First-principles data

Formula & Symmetry & Theory & ΔE$_f$ [eV atom⁻¹] \\
\hline
AlRhS$_3$ & R$\bar{3}$ & r²SCAN+rVV10 & -0.9 \\